{"formula": "MnCu5AgBe3", "sg": "P4mm", "xc": "r²SCAN", "remark": "the magnetic order is undecided", "net magnetic moment [μB/atom]": 0.00}
{"formula": "Li3AlP2", "sg": "Cmce", "xc": "r²SCAN", "net magnetic moment [μB/atom]": 0.00}
{"formula": "Na5LiB6O12", "sg": "C2", "xc": "r²SCAN", "net magnetic moment [μB/atom]": 0.00}
{"formula": "RaAl12O19", "sg": "P63mc", "xc": "r²SCAN", "net magnetic moment [μB/atom]": 0.00}